Simulation summary

Co2Al3 in R-3m, (10-11) facet, film thickness 7.1 Å | r2SCAN | E_vac − EF: 4.25 eV